Simulation summary

r2SCAN+rVV10 predicts that triclinic CsK₂As₇P₄ in P1̄ has a volume of 29.8 Å³/atom.

hybrid DFT (HSE06) predicts that orthorhombic Cu₂CdSiO₄ in C222 has a formation energy of -1.53 eV/atom.